{"compound": "bare (110)-oriented surface of rutile-structured TiO2", "system": "surface Ti atom (bonded to 5 O, and to C of the adsorbate; 0.9 Å below the adsorbate-free surface's top heavy atom) beside the adsorbed product of the step AlMe3 → AlMe2* + Me*, adsorbed at a surface density of 0.87 × 10¹⁴ per cm²", "method": "PBEsol ΔSCF on r2SCAN+rVV10 geometries", "remark": "its lab check passed, but had no case like this; its calibration, in a metal, may not carry over; the product may have lower forms; less sure, as electrons probably drifted into a level that the hole pulls down; less sure for a transition metal in a compound", "Ti 2p3/2 binding energy (referenced to the vacuum level of the adsorbate-free surface, calibrated to one measured line) [eV]": 463.08}